According to r²SCAN, Na4Sc3VSe8 (R-3m) has a 3d orbital population per Sc atom (occupied states) of 1.6, a 3d orbital population per V atom (occupied states) of 3.5, a mean energy of the filled vanadium 3d states measured from the valence band edge of -1.44 eV, a 4p orbital population per Se atom (occupied states) of 4.9 and a mean energy of the filled selenium 4p states measured from the valence band edge of -2.21 eV.